Computed values

interstitial O₂ in a-InGaZnO with In:Ga:Zn = 3:2:1, at the edge of a void, where it stays an S = 1 O₂ molecule at net charge 0, neither O attached to a metal atom by r2SCAN (remark: a learned potential made the glass; not checked against measurements, and a related check on crystals missed; one site in one model) → (0/-2) charge transition level below the CBM 0.38 eV, (0/-1) charge transition level below the CBM 0.49 eV, (-1/-2) charge transition level below the CBM 0.27 eV
O₂ interstitial in amorphous In-Zn oxide with a cation ratio of In:Zn = 1:2, at a site beside a void where it rests at charge 0 as a triplet O2 molecule, with O bonded to no metal, and O bonded to Zn at 2.34 Å, Zn at 2.44 Å by HISS (remark: a learned potential made the glass; not checked against measurements, and a related check on crystals missed; one site in one model) → (-1/-2) charge transition level below the CBM 0.62 eV
Cl_O in amorphous In-Ga oxide (In:Ga = 2:1), where the host O had one 1.85 Å bond to Ga and two bonds to In of 2.07 and 2.11 Å by HISS (remark: a learned potential made the glass; not checked against measurements; one site in one model; may include the glass's own relaxation) → (+1/-1) charge transition level below the CBM -1.24 eV
interstitial H in amorphous In-Ga-O with an In/Ga atomic ratio of 1/1, independent structural model 2 with 180 atoms by r2SCAN (remark: a learned potential made the glass; not checked against measurements; the RPA puts such levels lower in energy) → thermodynamic transition level (+1/-1) below EC (most favorable site per charge state, only hydride configurations at q = -1) -1.13 eV